Formula & Space group & System & Method & Remark & Result \\
\hline
Co7Pd3 & P3m1 & - & r2SCAN & - & mean density of states in a window of roughly ±0.2 eV centred on E$_F$ 0.670 states/eV per atom; spin polarisation of the electronic states near the Fermi level -61.52 %; maximum local spin moment 2.091 μ_B \\
Mn$_2$SSe & P$\bar{6}$m2 & +2% strain along the [1$\bar{1}$00] axis, no transverse cell relaxation & PBEsol & doubtful & mean density of states in a window of roughly ±0.2 eV centred on E$_F$ 0.180 states/eV per atom; average v$_F$ 3.091 10⁵ m/s \\
V2W3C2N3 & Pm & -1.5% biaxial strain in the (001) plane & r2SCAN & - & mean density of states in a window of roughly ±0.2 eV centred on E$_F$ 0.169 states/eV per atom \\
LaYCu2Sb4 & P4mm & -1.2% uniaxial strain along [100] & PBEsol & - & mean density of states in a window of roughly ±0.2 eV centred on E$_F$ 0.293 states/eV per atom; strain energy 1.007 meV/atom; uniaxial tensile stress (negative in compression) -1.200 GPa \\
B2 CoAl & Pm-3m & at 10 GPa & revTPSS & - & mean density of states in a window of roughly ±0.2 eV centred on E$_F$ 0.338 states/eV per atom \\
Hf$_2$TiTe$_6$ & P$\bar{3}$m1 & - & r2SCAN & - & mean density of states in a window of roughly ±0.2 eV centred on E$_F$ 0.291 states/eV per atom \\
Sr2MgOsO6 & Fm-3m & +6.75% shear strain between [110] and [001] & PBEsol & - & mean density of states in a window of roughly ±0.2 eV centred on E$_F$ 0.434 states/eV per atom; spin polarisation of the electronic states near the Fermi level 45.13 %; maximum local spin moment 1.083 μ_B; strain energy 13.69 meV/atom; τ 5.334 GPa \\
platinum monosilicide (PtSi) & Pm$\bar{3}$m & constrained to the CoSi lattice & PBE & - & mean density of states in a window of roughly ±0.2 eV centred on E$_F$ 0.214 states/eV per atom; average v$_F$ 11.84 10⁵ m/s; modulus of rigidity (Hill average) 74.96 GPa; VRH Young's modulus 217.0 GPa; C11 688.9 GPa; C12 683.3 GPa \\